First-principles data

Hf2MoN3 in P-3m1, +1.2% biaxial strain in the (0001) plane by r²SCAN => lattice constant a 3.236 Å, c lattice constant 7.399 Å, ρ 12.24 g/cm3, mean nearest-neighbour distance 2.206 Å, minimum first-shell coordination distance d$_{min}$ of N 2.171 Å, first-shell N bond distance (max.) 2.306 Å
Co$_2$CrCu in R$\bar{3}$m by GGA-PBE => max. atomic spin moment m$_s$ 2.030 μB
AlLuO$_3$ in P3m1 by GGA-PBEsol (remark: without LO-TO splitting) => highest phonon wavenumber at q = 0 (without LO–TO splitting) 747 cm⁻¹
Nb$_3$S$_8$Ta in P2/m by PBE+D3(BJ) => minimum first-shell coordination distance d$_{min}$ of S 2.459 Å, first-shell S bond distance (max.) 2.471 Å
SnTeO4 in Cmmm, at 10 GPa by GGA-PBEsol => first-shell Te bond distance (max.) 2.141 Å, change in cell volume -5.097 %
HfGe2TiO8 in C222 by LAK => theoretical direct gap E$_g$,dir 3.470 eV
MoPtS$_4$ in P$\bar{6}$m2 by LDA => mean density of states in a window of roughly ±0.2 eV centred on E$_F$ 0.522 states/eV per atom
Ni$_3$O$_6$S in R3, non-spin-polarized by GGA-PBE => theoretical E$_{gap}$ 0.00 eV